Q: What does WC give for body-centered cubic Ta?
A: The density of states within about 0.4 eV of the Fermi level is 1.360 states/eV per atom.

Q: What does DFT (PBEsol) give for Y2LuAlO [P4/mmm]?
A: The density of states within about 0.4 eV of the Fermi level is 0.553 states/eV per atom and the highest zone-centre vibration of the computed cell is 435.1 cm⁻¹.

Q: What does DFT (r2SCAN) give for ordered Hf$_{0.5}$Ti$_{0.5}$RuO$_4$ [Cmmm]?
A: The density of states within about 0.4 eV of the Fermi level is 0.575 states/eV per atom, the shear modulus (Hill average) is 91.87 GPa, the Young's modulus (Hill average) is 244.7 GPa, the Poisson's ratio (Hill average) is 0.332, the longitudinal speed of sound in a polycrystal is 7.236 km/s and the transverse speed of sound in a polycrystal is 3.630 km/s.

Q: What does BEEF-vdW give for B$_5$N$_3$P$_2$ [Cm]?
A: The density of states within about 0.4 eV of the Fermi level is 0.134 states/eV per atom.

Task: estimate the DFT (r2SCAN) result for ordered MgMnSi$_{0.75}$Ge$_{0.25}$ [I4mm] ([110] axis strained uniaxially by +1.5%) (remark: not the ground state; doubtful: the cells may be in different spin or electronic states, so their differences needn't come from the stated change).
Answer: density of states within about 0.4 eV of the Fermi level 0.507 states/eV per atom, spin polarisation near the Fermi level -0.52 %, largest spin moment on one atom 3.269 μB, energy relative to the unstrained cell -2.118 meV/atom and uniaxial stress, positive in tension -1.193 GPa

Task: estimate the PBEsol+SOC result for Au$_5$Cr [Pmmm].
Answer: density of states within about 0.4 eV of the Fermi level 0.435 states/eV per atom, largest spin moment on one atom 3.572 μB and largest orbital moment on one atom, in size 0.027 μB

Task: estimate the DFT (r2SCAN) result for Ag$_3$Co$_2$PdSc$_3$Zn$_3$ [Imm2].
Answer: density of states within about 0.4 eV of the Fermi level 0.487 states/eV per atom, spin polarisation near the Fermi level 2.71 %, highest zone-centre vibration of the computed cell 244.6 cm⁻¹, largest spin moment on one atom 1.669 μB and energy of mixing from ScPdAgZn and ScCoAgZn in the F-43m structure 0.454 meV/atom

Task: estimate the HSE03 result for Hf$_5$Sc [P-62m].
Answer: density of states within about 0.4 eV of the Fermi level 0.615 states/eV per atom and highest zone-centre vibration of the computed cell 217.2 cm⁻¹

Q: What does hybrid DFT (HSE06) give for TaV2Ir3Rh3Zn3 [Imm2]?
A: The density of states within about 0.4 eV of the Fermi level is 0.302 states/eV per atom and the energy of mixing from TaIrRhZn and VIrRhZn in the I-4m2 structure is 1.446 meV/atom.

Task: estimate the GFN1-xTB (tight binding) result for SSe$_7$WZr$_3$ [Pm] (remark: doubtful: it relaxed to a cell whose proportions differ from the given one's by over 8%).
Answer: density of states within about 0.4 eV of the Fermi level 0.685 states/eV per atom, shear modulus (Hill average) 14.04 GPa, Young's modulus (Hill average) 38.41 GPa and Poisson's ratio (Hill average) 0.368

Q: What does hybrid DFT (HSE06) give for CrIr$_2$Ru$_4$Ti [Cmmm]?
A: The density of states within about 0.4 eV of the Fermi level is 0.711 states/eV per atom and the highest zone-centre vibration of the computed cell is 250.7 cm⁻¹.

Q: What does HSE12s give for Zr2TaRu6Zn3 [Cmmm]?
A: The density of states within about 0.4 eV of the Fermi level is 0.439 states/eV per atom.